DFT results

We ran MS-B86bl on trigonal GaRu$_{3}$Ti$_{2}$ (10-10) [P-3m1, No. 164] (3.7 Å film) and found that its work function Φ is 4.15 eV. We ran HSE on the (010) surface of Sc3AsTe2 [C2/c] (6.0 Å film) (remark: doubtful: it includes the strain energy of another functional's geometry) and found that its γ$_{surf}$ is 1.13 J/m². When a (100) slab of Ba$_{2}$Cu$_{2}$O$_{3}$ (about 13 Å thick (on the ordered crystal's own axes), with Ca for the outermost Ba) is calculated with SG4, the valence band maximum below the vacuum level is 3.89 eV. We ran PET-OMat-S (machine-learned potential) on hexagonal GaSrZn [P6$_{3}$/mmc, No. 194] (remark: doubtful: it relaxed to a cell whose proportions differ from the given one's by over 8%) and found that its VRH shear modulus G is 19.64 GPa, its isotropic Young's modulus in the Voigt–Reuss–Hill (VRH) scheme is 49.72 GPa, its elastic constant C$_{11}$ is 79.69 GPa, its elastic constant C$_{12}$ is 23.16 GPa, its elastic constant C$_{13}$ is 29.05 GPa and its elastic constant C$_{33}$ is 31.69 GPa.